Within DFT-PBEsol, W4Mo (Fmmm) (+2.4% uniaxial strain along [010]) is found to have a DOS near EF (about ±0.2 eV) of 0.506 states/eV per atom, an E(ε) − E(0) of 10.11 meV per atom and a uniaxial stress (tension positive) of 8.753 GPa.
orthorhombic InAuNiPd (#47) was studied in OFR2, where its DOS near EF (about ±0.2 eV) equals 0.278 states/eV per atom.
Within DFT (LDA), tetragonal AgCu₂Mo (#123) is found to have a DOS near EF (about ±0.2 eV) of 0.517 states/eV per atom and a Fermi-surface average of vF of 5.202 10⁵ m/s.
Within optB88-vdW, tetragonal Ca₄GeAs (#123) (lattice fixed to that of Ca₄SnAs) is found to have a DOS near EF (about ±0.2 eV) of 0.498 states/eV per atom.
Within SCAN, tetragonal SnCd₄S₅ (#139) (at 0.5 GPa) is found to have a DOS near EF (about ±0.2 eV) of 0.085 states/eV per atom.
orthorhombic SrSi (#62) was studied in DFT-HSE06, where its DOS near EF (about ±0.2 eV) equals 0.226 states/eV per atom.
Within DFT-HSE06, A15 PtTi₃ (+4.5% shear deformation between [001] and [110]) is found to have a DOS near EF (about ±0.2 eV) of 0.817 states/eV per atom, an E(ε) − E(0) of 4.294 meV per atom and a shearing stress of 2.104 GPa.
Within DFT (LDA), orthorhombic Cu₄BaAs₂ (#65) (ε_biax = +2.4% in the (100) plane, all other strains zero) is found to have a DOS near EF (about ±0.2 eV) of 0.373 states/eV per atom.